{"formula": "Al₂Ag₃Rb", "sg": "Cmcm", "case": "fluorine interstitial defect (Fᵢ)", "xc": "r2SCAN", "binding energy of a single interstitial F atom [eV]": 3.96, "ΔV on adding one F atom [Å³]": 10.7, "change in the cell's net magnetic moment due to a single fluorine interstitial [μ_B]": 0.00}
{"formula": "Zr₅ScN₄", "sg": "C2/m", "xc": "RPBE", "oxygen adsorption energy calculated with the RPBE functional [eV]": -3.11}
{"formula": "GaSe", "sg": "Pnnm", "xc": "r2SCAN", "remark": "no self-trapped carrier was found", "stabilisation energy of the self-trapped hole relative to the delocalised hole [eV]": 0.00}
{"formula": "Rh2In3", "sg": "P-3m1", "xc": "r2SCAN", "volume [Å³ per atom]": 19.2}
{"formula": "RuNi₃La₄", "sg": "Pmm2", "xc": "r2SCAN", "E_f [eV atom⁻¹]": -0.25}
{"formula": "ScTlO₂", "sg": "Pmmn", "xc": "rev-vdW-DF2", "E_f [eV atom⁻¹]": -2.56}
{"formula": "ZrTi2Co3", "sg": "P4/mmm", "case": "(103) surface", "xc": "r2SCAN", "specific surface energy [J m⁻²]": 2.17}
{"formula": "Co2FeGe", "sg": "P4/mmm", "xc": "r2SCAN", "volume [Å³ per atom]": 11.7}